{"formula": "tetragonal SbOBr (antimony oxybromide)", "sg": "P4/nmm", "case": "+4.5% biaxial strain in the (001) plane, other dimensions held", "xc": "LDA (VWN)", "hole eff. mass (directional harmonic avg.) [m_0]": 0.934}
{"formula": "trigonal Rb3Cs3Cd6AsP5", "sg": "P31m", "case": "-1.5% uniaxial strain along [1-100]", "xc": "revPBE0", "theoretical E_g (direct) [eV]": 1.502}